At the PBEsol+DMFT level, Cr3BP [Cmcm] (constrained to the Cr3CP lattice) shows a largest lasting moment of a d shell in the paramagnet of 0.510 μB, a largest instantaneous moment of a d shell of 1.974 μB and a mass enhancement of the quasiparticles of 1.456.